Calculated properties

Within r2SCAN, Cs2Ba2C3O9 [I213] is found to have an energy offset between the first and second valence bands of 0.00 eV.
Within r2SCAN+rVV10, CsKNa2Te2 [P4mm] is found to have an energy offset between the first and second valence bands of 0.00 eV.
C20H14Br2 [P21/c] was studied in r2SCAN+rVV10, where its energy offset between the first and second valence bands equals 0.00 eV.
the rubidium lithium rhodium fluoride Rb2LiRhF6 [R-3m] was studied in r2SCAN, where its energy offset between the first and second valence bands equals 0.00 eV.
C11H15N3O7 [P-1] was studied in r2SCAN+rVV10, where its energy offset between the first and second valence bands equals 0.01 eV.
Pb(HF2)F3 [C2/c] was studied in r2SCAN+rVV10, where its energy offset between the first and second valence bands equals 0.00 eV.
Within r2SCAN, Lu3AlO6 [Cmc21] is found to have an energy offset between the first and second valence bands of 0.00 eV.
Within r2SCAN+rVV10, Ba2SeICl [P3m1] is found to have an energy offset between the first and second valence bands of 0.01 eV.